crystal  system  method  remark  Born effective charge Z* of Al (average) [e]  Born effective charge Z* of Hf (average) [e]  Born effective charge Z* of O (average) [e]
P42/nmc Al:HfO2 (6.25% Al on the cation sublattice, 1.56% compensating V_O on the O sublattice, dopants filling adjacent (010) cation planes in sequence, indexed in the polar-phase cell)  Hf30Al2O63 cell at its equilibrium lattice parameters  r2SCAN+rVV10  the cell is held, and may deform if free  3.03  5.20  -2.57